Q: What does r²SCAN give for a Zn atom (neighbours O at 1.89, 1.90 and 1.97 Å; H at 1.84 Å; nearest metal Zn at 2.80 Å; 1.84 Å from the defect) at an O vacancy holding two H (charge +2; as one H on metal and a hydroxyl; the missing O was bonded to 1 In and 3 Zn; nearest metals Zn at 1.9 Å, In at 1.9 Å, Zn at 2.0 Å, Zn at 3.1 Å and Zn at 3.2 Å) in low-density a-InGaZnO₄ model with ρ = 4.75 g·cm⁻³ (remark: such values missed their lab check; a learned potential made the glass)?
A: The nuclear quadrupole coupling constant C_Q of ⁶⁷Zn is 30.4 MHz and the quadrupole asymmetry parameter η is 0.43.